Formula & Symmetry & Functional & Result \\
\hline
MgSn$_2$Y$_2$ & #127 & r2SCAN & worst-axis ρ$_{0λ}$ 41.3 ×10⁻¹⁶ Ω m² \\
Ni$_8$P$_2$S & #12 & r2SCAN & mean atomic volume 10.9 Å³/atom \\
CuMg$_3$Rh$_3$Zn$_2$ & #189 & r2SCAN & optical reflectivity R at 450 nm 48 %; optical reflectivity R at 550 nm 53 %; optical reflectivity R at 633 nm 55 %; optical reflectivity R at 650 nm 56 % \\
F$_6$InPbTl & #74 & r2SCAN & magnitude of the In quadrupole coupling constant 255 MHz; highest In NQR frequency 42.5 MHz \\